First-principles data

Crystal & Case & Functional & z − z$_{mid}$, with z$_{mid}$ the mid-plane of the sheet [Å] & Bader charge on the Sc atom [e] & Hirshfeld spin moment of Sc [μ_B] & net spin magnetization [μ_B] & Minimum Sc–O distance [Å] & Minimum Sc–Se distance [Å] \\
\hline
one Sc atom on suspended single-layer 1H-MoSe$_{2}$ with one O substituting for Se on the upper side & at the transition state for passing through & r²SCAN+rVV10 & -1.47 & 1.63 & 0.07 & 1 & 2.06 & 2.39 \\